Computed values

Compound & Theory & Remark & Allen–Feldman (AF) thermal conductivity at room temperature [W/m·K] & Thermal diffusivity coefficient at room temperature [mm²/s] \\
\hline
amorphous Hf89Ta11 oxide & r²SCAN+rVV10 & a learned potential made the glass; this method failed its lab check; its conductivities tend to be low & 0.847 & 0.333 \\
glassy SiNH (atomic ratio Si:N:H = 46:33:21, ρ = 2.543 g/cm³) & r²SCAN+rVV10 & a learned potential made the glass; this method failed its lab check; its conductivities tend to be low & 0.912 & 0.465 \\
amorphous B78N22 at 2.094 g/cm³ & r²SCAN+rVV10 & a learned potential made the glass; the alloy has partly unmixed; this method failed its lab check; its conductivities tend to be low & 1.38 & 0.645 \\
glassy SiBNH (atomic ratio Si:B:N:H = 52:7:23:18, ρ = 2.011 g/cm³) & r²SCAN+rVV10 & a learned potential made the glass; this method failed its lab check; its conductivities tend to be low & 0.607 & 0.374 \\